DFT results

* InCaN (110) (space group P4/nmm), d_slab = 10.2 Å: r2SCAN+D3(BJ) (remark: doubtful) density of states within about 0.2 eV of the Fermi energy 0.152 states/eV per atom
* Mn4ScLuC4 (space group F222): PBEsol+DMFT calculated E_gap 0.00 eV
* Sn3Hf2S4Se6 (space group P3m1), neutral native Sn interstitial, 45-atom cell, chemical potentials of the pure elements: LDA (remark: doubtful: it includes the strain energy of another functional's geometry) formation energy 0.04 eV
* TiSn2S2Te4 (space group C2/m): r2SCAN+D3(BJ) density of states within about 0.4 eV of the Fermi energy 0.332 states/eV per atom
* HgCdMg2Se4 (space group Cm): GGA-PBEsol volume 27.3 Å3/atom
* InLaGa (space group P-62m): r²SCAN enthalpy of formation -0.67 eV/atom
* PdIr3La2Si4 (space group P-4m2): GGA-PBEsol density of states within about 0.4 eV of the Fermi energy 0.610 states/eV per atom
* Sn2Sc6N (111) (space group Fm-3m), d_slab = 15.4 Å: GGA-PBEsol work function 3.83 eV
* Co2MgB2 (100) (space group I4/mmm), d_slab = 5.1 Å: AM05 (remark: doubtful: it includes the strain energy of another functional's geometry) surface energy per unit area 2.97 J m⁻²
* Ni3Mg2P (10-10) (space group P63/mmc), d_slab = 12.7 Å: GGA-PBEsol surface energy per unit area 1.69 J m⁻²
* InIrZrMg (space group F-43m): GGA-PBEsol volume 17.6 Å3/atom
* GaCuLaCa, (110) thin film, around 10 Å in thickness: HSE calculated E_gap 0.00 eV
* Pt7Ag2 (space group P-31m), (0001) surface, 13.8 Å film: r²SCAN surface energy per unit area 1.37 J m⁻²
* Ga2In2BAs5 (space group I-4m2): optB88-vdW calculated E_gap 0.00 eV
* BaPb3 (space group R-3m), (0001) surface, 5.7 Å film: r²SCAN surface energy per unit area 0.34 J m⁻²
* Sn2Ni3Au2 (0001) (space group R-3m), d_slab = 13.5 Å: r²SCAN surface energy per unit area 1.18 J m⁻²
* 1T-HfS2 (space group P-3m1), Cr substituting for Hf, 1 in 9: optB86b-vdW+U (remark: doubtful: the moment doesn't fit the electron count, so bands are partly filled on this k-mesh) total spin moment per cell 2.914 Bohr magnetons, largest single-site spin moment (m_max) 3.098 Bohr magnetons
* La8Ge5Sn (space group I-4), As substituting for Ge (site 1 of 2), 1 in 10: r²SCAN cell length a 9.467 angstrom, unit-cell parameter c 9.444 angstrom, mean dopant-site bond length (CN = 8) 3.272 angstrom, per-atom volume change ΔV/V_0 -0.459 %
* ordered NbTe1.75S0.25 (space group P3m1): r2SCAN+D3(BJ) enthalpy of formation -0.58 eV/atom
* ordered CdS0.5Te0.5 (100) (space group Pmn21), d_slab = 8.7 Å: HSE ionisation energy 6.16 eV
* strontium orthostannate (Sr2SnO4) (space group Cmce), Mn at the Sn position, substitution level 1/4: GGA-PBEsol total spin moment per cell 3 Bohr magnetons, largest single-site spin moment (m_max) 2.511 Bohr magnetons
* Au3PdLa2Ge4 (space group P4mm), Pt at the Au position (5-fold site), substitution level 1/12: HSE12s density of states within about 0.4 eV of the Fermi energy 0.325 states/eV per atom
* WUC2 (001) (space group Pnma), d_slab = 11.0 Å: GGA-PBEsol surface energy per unit area 3.42 J m⁻²
* Al4SrBaO8 (space group P-31m), neutral native Ba interstitial, 42-atom cell, chemical potentials of the pure elements: GGA-PBEsol formation energy 5.07 eV
* InAg2Au3 (space group Pmmn), neutral antisite Au on the Ag sublattice, 24-atom cell, chemical potentials of the pure elements: r²SCAN formation energy -0.06 eV
* ReMo4S9Te (space group Cm): HSEsol calculated E_gap 0.00 eV
* V3Ru (space group Fm-3m), (110) surface, 4.2 Å film: GGA-PBEsol surface energy per unit area 2.97 J m⁻²
* GaPd5Mg (space group P4/mmm), neutral Pd vacancy (11-fold site), 28-atom simulation cell: GGA-PBEsol density of states within about 0.4 eV of the Fermi energy 0.650 states/eV per atom
* Pt8Ta (110) (space group I4/mmm), d_slab = 17.7 Å: WC work function 5.23 eV
* Hf4SnC2Bi (space group P-6m2): r²SCAN (remark: doubtful) density of states within about 0.4 eV of the Fermi energy 0.370 states/eV per atom
* In7Te10 (space group R32), Cu at the Te position (site 4 of 5), substitution level 1/20: PET-OMat-S (machine-learned potential) substitution energy E_sub 2.60 eV
* D022 titanium trialuminide, Mg at the Ti position, 11.1% Mg doping: GGA-PBEsol density of states within about 0.4 eV of the Fermi energy 0.436 states/eV per atom